First-principles data

Formula & Case & Method & Remark & Result \\
\hline
dissociation of adsorbed Rh(CH2CHCH2)(CO)2 into adsorbed Rh(CH2CHCH)(CO)2 and H on NH-precovered Rh(111) (6.0 NH per nm²) & 1.01 nm² surface supercell & harmonic transition-state theory on rev-vdW-DF2 & this method missed its lab check on clean surfaces' barriers; the layer rearranges into a higher form than its reference, and a lower one may exist; may be too fast, as any rise to the separated fragments isn't counted & log10 kf(200 °C) in s⁻¹ 4.3; log10 kf(300 °C) in s⁻¹ 5.8; log10 kf(400 °C) in s⁻¹ 6.8; log₁₀ of the reaction probability per gas-surface collision at 300 °C, without blocking by the layer 0.0 \\
reaction ZrCp2* + H* → Zr(Cp)* + CpH* on Al-terminated D023-ZrAl3(110) & - & harmonic transition-state theory on r2SCAN+rVV10//rev-vdW-DF2 & the same calculation in rev-vdW-DF2 missed its lab check on barriers; the path may rise further; only an estimate, as no saddle converged & base-10 logarithm of the per-site forward rate constant in s⁻¹ at 200 °C and unit coverages -1.5; base-10 logarithm of the per-site forward rate constant in s⁻¹ at 300 °C and unit coverages 1.0; base-10 logarithm of the per-site forward rate constant in s⁻¹ at 400 °C and unit coverages 2.7; log₁₀(k_−1/s⁻¹), reverse step, per site with θ = 1 for each reacting adsorbate, T = 300 °C 1.0 \\
dissociation of adsorbed H2O2 into adsorbed OOH and H on Cl-precovered Mo(110) (8.9 Cl atoms per nm²) & 1.12 nm² surface supercell & harmonic transition-state theory on r2SCAN+rVV10//rev-vdW-DF2 & the same calculation in rev-vdW-DF2 missed its lab check on clean surfaces' barriers; an adsorbed state may be short-lived; only a state on top of the layer, and a chemisorbed one may have been missed; only an estimate, as no saddle converged; may be too fast, as any rise to the separated fragments isn't counted; a reactant or product has no intact minimum & log10 kf(200 °C) in s⁻¹ 3.3; log10 kf(300 °C) in s⁻¹ 4.7; log10 kf(400 °C) in s⁻¹ 5.7 \\
CH3CHCHCH2(ads) → CH2CHCHCH2(ads) + H(ads) on the Ir(100) surface & - & harmonic transition-state theory on optB88-vdW//rev-vdW-DF2 & the same calculation in rev-vdW-DF2 missed its lab check on barriers & log10 kf(200 °C) in s⁻¹ 8.6; log10 kf(300 °C) in s⁻¹ 9.3; log10 kf(400 °C) in s⁻¹ 9.7; log₁₀(k_−1/s⁻¹), reverse step, per site with θ = 1 for each reacting adsorbate, T = 300 °C 3.9 \\
surface reaction (CH3)3CN_ad → CH3C(CH2)(CH3)N_ad + H_ad on Si-terminated MoSi2(112) (tetragonal phase) in the presence of 7.3 coadsorbed N per nm² & 1.24 nm² surface supercell & harmonic transition-state theory on optB88-vdW//rev-vdW-DF2 & the same calculation in rev-vdW-DF2 missed its lab check on clean surfaces' barriers; the surface itself rearranges; an adsorbed state may be short-lived; the layer has a lower arrangement that the search missed; may include a further rebuilding of the surface & log10 kf(200 °C) in s⁻¹ -5.3; log10 kf(300 °C) in s⁻¹ -2.1; log10 kf(400 °C) in s⁻¹ 0.1 \\
reaction Ru(Me-amd)2(CO)2* → Ru(Me-amd)2(CO)* + CO* on Ru(10-15) precovered with 10.6 B per nm² & 1.69 nm² cell, Me-amd: N,N'-dimethylacetamidinate & harmonic transition-state theory on optB88-vdW//rev-vdW-DF2 & the same calculation in rev-vdW-DF2 missed its lab check on clean surfaces' barriers; the surface itself rearranges; a bond is so stretched that an adsorbate may be little more than its pieces; the barrier may be far too high, as the path may not begin at the reactant's lowest pose; the saddle has no imaginary mode on a rigid slab; the search may have missed a lower arrangement of the layer; may be too fast, as any rise to the separated fragments isn't counted & log10 kf(200 °C) in s⁻¹ 8.1; log10 kf(300 °C) in s⁻¹ 8.9; log10 kf(400 °C) in s⁻¹ 9.4 \\
the reaction Hf(HN(CH3)2)(N(CH3)2)3N* → Hf(N(CH3)2)3N* + HN(CH3)2* on Hf/N-terminated HfN(100) & - & harmonic transition-state theory on optB88-vdW//rev-vdW-DF2 & the same calculation in rev-vdW-DF2 missed its lab check on barriers; only an estimate, as no saddle converged & log10 kf(200 °C) in s⁻¹ 5.4; log10 kf(300 °C) in s⁻¹ 7.1; log10 kf(400 °C) in s⁻¹ 8.3; log₁₀(k_−1/s⁻¹), reverse step, per site with θ = 1 for each reacting adsorbate, T = 300 °C 2.6 \\
the reaction CH2CNH* → CH2CN* + H* on Al/Cu-terminated η2-CuAl(001) (axes b < c < a) & - & harmonic transition-state theory on rev-vdW-DF2 & this method missed its lab check on barriers & log10 kf(200 °C) in s⁻¹ -1.0; log10 kf(300 °C) in s⁻¹ 1.5; log10 kf(400 °C) in s⁻¹ 3.3; log₁₀(k_−1/s⁻¹), reverse step, per site with θ = 1 for each reacting adsorbate, T = 300 °C 2.7; log10 of the reaction probability per incident gas molecule at 300 °C 0.0 \\
SiI2OCH(CH2N(CH3)2)(CH3)(ads) → SiIOCH(CH2N(CH3)2)(CH3)(ads) + I(ads) on NiSi(010) with Ni/Si termination (axes b < a < c) & - & harmonic transition-state theory on optB88-vdW//rev-vdW-DF2 & the same calculation in rev-vdW-DF2 missed its lab check on barriers; the surface itself rearranges & log10 kf(200 °C) in s⁻¹ 11.6; log10 kf(300 °C) in s⁻¹ 11.8; log10 kf(400 °C) in s⁻¹ 11.9 \\
reaction SiH3CH3* → SiH2CH3* + H* on Si-terminated CoSi2(111) precovered with 2.7 Me-amd per nm² & 1.49 nm² cell, Me-amd: N,N'-dimethylacetamidinate & harmonic transition-state theory on rev-vdW-DF2 & this method missed its lab check on clean surfaces' barriers; the layer rearranges into a lower form than its reference; the layer has a lower arrangement that the search missed; counts from the reactant's rearranged layer; the top may be too high, as its layer is in a higher form than the reactant's & log10 kf(200 °C) in s⁻¹ 1.6; log10 kf(300 °C) in s⁻¹ 3.2; log10 kf(400 °C) in s⁻¹ 4.3 \\
reaction Al(acac)I2* → AlI2* + acac* on Al/Cu-terminated θ-CuAl2(101) & acac: acetylacetonate & harmonic transition-state theory on rev-vdW-DF2 & this method missed its lab check on barriers; the path may rise further; only an estimate, as no saddle converged & log10 kf(200 °C) in s⁻¹ 12.5; log10 kf(300 °C) in s⁻¹ 13.0; log10 kf(400 °C) in s⁻¹ 13.1; log10 of the reaction probability per incident gas molecule at 300 °C 0.0 \\
the reaction Al(CH3CH(CH2)CH3)3* + Ni(tmeda)Cl2* → Al(CH3CH(CH2)CH3)3Cl* + Ni(tmeda)Cl* on Al-terminated NiAl(100) & tmeda: tetramethylethylenediamine & harmonic transition-state theory on r2SCAN+rVV10//rev-vdW-DF2 & the same calculation in rev-vdW-DF2 missed its lab check on barriers; only an estimate, as no saddle converged & base-10 logarithm of the per-site forward rate constant in s⁻¹ at 200 °C and unit coverages -3.9; base-10 logarithm of the per-site forward rate constant in s⁻¹ at 300 °C and unit coverages -0.7; base-10 logarithm of the per-site forward rate constant in s⁻¹ at 400 °C and unit coverages 1.6; log₁₀(k_−1/s⁻¹), reverse step, per site with θ = 1 for each reacting adsorbate, T = 300 °C -0.3 \\